Computed values

An O self-interstitial (O_i) in baddeleyite-type HfO2 (charge +1, spin 1/2, about C1 symmetry, nucleus: O with 1 O at 1.38 Å and 3 Hf at 2.17 to 2.77 Å, part of the defect and with the most spin) was studied in r2SCAN on HSE06 geometries (remark: the sign means little, as η is near 1), where its ¹⁷O quadrupolar coupling constant C_Q equals 13.8 MHz.
A pair made of C replacing O and As replacing Si (C_O–As_Si) in low quartz (O2Si) (charge 0, spin 1/2, about C1 symmetry, nucleus: O with 1 Si at 1.61 Å and 1 As at 1.80 Å, 2.74 Å from the atom with the most spin) was studied in r2SCAN on HSE06 geometries, where its ¹⁷O quadrupolar coupling constant C_Q equals -5.98 MHz and its integrated spin magnetization in the atom's Voronoi volume equals 0.032 electrons.